Calculated properties

PBEsol gives AuCd-type MoPt (-0.5% strain applied along the [100] axis) a density of electronic states g(E) within roughly 0.2 eV on either side of the Fermi level of 0.737 states/eV per atom, a ⟨v_F⟩ of 3.700 10⁵ m/s, a total energy per atom referenced to zero strain of 0.610 meV atom⁻¹ and a σ (uniaxial, tension positive) of -2.610 GPa.
AM05 predicts that Al1 Co1 Ga1 Y1 (Cmc2_1) has a density of electronic states g(E) within roughly 0.2 eV on either side of the Fermi level of 0.778 states/eV per atom.
WC gives MoP (molybdenum monophosphide) (P6_3/mmc) ((0001)-plane biaxial strain: -2%) a density of electronic states g(E) within roughly 0.2 eV on either side of the Fermi level of 0.430 states/eV per atom and a ⟨v_F⟩ of 5.946 10⁵ m/s.
PBEsol gives Ti2S3 (titanium sesquisulfide) (R-3c) a density of electronic states g(E) within roughly 0.2 eV on either side of the Fermi level of 0.730 states/eV per atom.